compound & space group & case & functional & result & observed \\
\hline
orthorhombic ZrTi$_2$S & No. 63 & (131) slab & DFT-r2SCAN & electron work function 3.5 eV & - \\
Ta5W3 & P4/mmm & - & DFT-r2SCAN & K$_0$ 239 GPa & - \\
orthorhombic copper germanium telluride & No. 44 & - & DFT (LDA) & density ρ 6.35 g/cm^3; energy relative to competing phases 21 meV atom⁻¹; electronic density of states at the Fermi level N(E$_F$) 0.18 per eV per atom & Cu2GeTe3 (phase not stated): density 5.92 g/cm³ \\
VCu2 & I4/mmm & - & DFT-r2SCAN & density ρ 8.03 g/cm^3; energy relative to competing phases 58 meV atom⁻¹; cohesive energy per atom 4.10 eV per atom; electronic density of states at the Fermi level N(E$_F$) 0.63 per eV per atom & - \\
Mg3SeS2 & P-3m1 & - & r²SCAN+rVV10 & V/N 18 Å³/atom & - \\
orthorhombic VNiSi & No. 62 & - & DFT-r2SCAN & formation energy from the elements -0.6 eV per atom & - \\
monoclinic Na$_2$Ni$_3$O$_5$ & No. 12 & - & r²SCAN+U & shear modulus G 78 GPa; Young's modulus E 196 GPa & - \\
triclinic Sr$_5$Al$_{10}$Si$_{14}$O$_{48}$ & No. 1 & - & DFT-r2SCAN & computed bandgap energy 5.0 eV & - \\
monoclinic Li$_4$MgHg & No. 11 & (101) slab & DFT-r2SCAN & surface formation energy 0.7 J m⁻² & - \\
monoclinic Mg$_5$VO$_6$ & No. 12 & - & DFT-HSE06 & largest site-resolved magnetic moment 2.23 Bohr magnetons; net magnetization 0.00 T; energy gain of the FM state over the most stable alternative spin configuration -4 meV per magnetic atom & - \\
beta-trigermanium tetranitride & - & - & DFT-r2SCAN & shear modulus G 88 GPa; Young's modulus E 230 GPa & Ge3N4 (γ, spinel, Fd-3m): shear modulus 141 GPa (nanoindentation) \\
rhombohedral Y$_5$Zr$_3$N$_8$ & No. 166 & - & DFT-r2SCAN & total magnetic moment per atom 0.0 Bohr magnetons per atom & - \\